Formula & Case & Theory & Result \\
\hline
monocation [GaF$_2$(H$_2$O)$_4$]⁺ in water solution & six-coordinate octahedral, total spin 0 & ωB97M-V/SMD//B3LYP-D4 with no outer waters & Ga charge in Knizia's intrinsic atomic orbital scheme 1.43 e; average intrinsic atomic orbital (IAO) charge per F ligand -0.66 e; mean IAO partial charge on the H₂O ligands 0.22 e; most positive IAO partial charge among the hydrogen atoms 0.447 e \\
aqueous [Ga(HO2)3(H2O)2] & trigonal bipyramidal, singlet, ligand bound by 3 O, protonated at O ×3; ligand, in any protonation state: peroxide & ωB97M-V/SMD//B3LYP-D4 with no outer waters & Ga charge in Knizia's intrinsic atomic orbital scheme 1.34 e; mean IAO group charge of a coordinated HO$_2$ unit -0.55 e; mean IAO partial charge on the H₂O ligands 0.16 e; most positive IAO partial charge among the hydrogen atoms 0.442 e \\
[Ga(NH$_3$)$_6$]3+ in water & six-coordinate octahedral, total spin 0 & ωB97M-V/SMD//B3LYP-D4 with no outer waters & Ga charge in Knizia's intrinsic atomic orbital scheme 1.25 e; average IAO charge per NH3 ligand 0.29 e; most positive IAO partial charge among the hydrogen atoms 0.352 e \\
aqueous [Ga(NO3)2(H2O)4]⁺ & octahedral, singlet, ligand bound by 2 O; ligand, in any protonation state: nitrate & ωB97M-V/SMD//B3LYP-D4 with no outer waters & Ga charge in Knizia's intrinsic atomic orbital scheme 1.36 e; mean IAO group charge of a coordinated NO$_3$ unit -0.64 e; mean IAO partial charge on the H₂O ligands 0.23 e; most positive IAO partial charge among the hydrogen atoms 0.456 e \\
[Ga(C$_2$H$_3$N$_3$)(H$_2$O)$_5$]3+ in water & octahedral, singlet, ligand bound by 1 ring N, protonated at ring N; ligand, in any protonation state: 1,2,4-triazole & ωB97M-V/SMD//B3LYP-D4 with no outer waters & Ga charge in Knizia's intrinsic atomic orbital scheme 1.39 e; intrinsic atomic orbital charge on the 1,2,4-triazole ligand 0.35 e; mean IAO partial charge on the H₂O ligands 0.25 e; most positive IAO partial charge among the hydrogen atoms 0.457 e \\
monocation [GaF(OH)(H$_2$O)$_4$]⁺ in water solution & six-coordinate octahedral, total spin 0 & ωB97M-V/SMD//B3LYP-D4 with no outer waters & Ga charge in Knizia's intrinsic atomic orbital scheme 1.38 e; IAO partial charge on coordinated F -0.66 e; mean IAO partial charge on the H₂O ligands 0.21 e; IAO partial charge of the OH ligand -0.56 e; most positive IAO partial charge among the hydrogen atoms 0.445 e \\